Simulation summary

| compound | space group | method | remark | result |
|---|---|---|---|---|
| Ti₅HfN₆ | P6̄m2, hexagonal | r2SCAN+SOC | - | density of states within about 0.4 eV of the Fermi level 0.357 states/eV per atom |
| Si₂GeP₄ | Imma, orthorhombic | v2-sregTM | - | density of states within about 0.4 eV of the Fermi level 0.381 states/eV per atom |
| InAl₇Pd₄ | P4̄3m, cubic | r2SCAN | - | density of states within about 0.4 eV of the Fermi level 0.385 states/eV per atom; highest zone-centre vibration of the computed cell 302.1 cm⁻¹; energy of mixing from PdAl2 and PdIn2 in the Fm-3m structure 24.11 meV/atom |
| GaIn₂Ru₆Hf₃ | Immm, orthorhombic | PBEsol | - | density of states within about 0.4 eV of the Fermi level 0.920 states/eV per atom; shear modulus (Hill average) 84.98 GPa; Young's modulus (Hill average) 224.2 GPa; highest zone-centre vibration of the computed cell 215.6 cm⁻¹; energy of mixing from HfRu2In and HfRu2Ga in the Fm-3m structure 5.935 meV/atom; Poisson's ratio (Hill average) 0.319 |
| Ag₂Zr₈InMg | I4/mmm, tetragonal | PBEsol | doubtful: it relaxed to a cell whose proportions differ from the given one's by over 8% | density of states within about 0.4 eV of the Fermi level 0.919 states/eV per atom; shear modulus (Hill average) 27.65 GPa; Young's modulus (Hill average) 75.15 GPa; elastic constant C11 104.0 GPa; elastic constant C12 74.10 GPa; elastic constant C13 85.71 GPa |
| rock-salt SnSb | Fm-3m | vdW-DF2 | - | density of states within about 0.4 eV of the Fermi level 0.613 states/eV per atom |
| Sn₂Si₃ | R3m, rhombohedral | rev-vdW-DF2 | - | density of states within about 0.4 eV of the Fermi level 0.063 states/eV per atom |
| PtCoWTi | Pmmm, orthorhombic | HSE06 | - | density of states within about 0.4 eV of the Fermi level 0.622 states/eV per atom |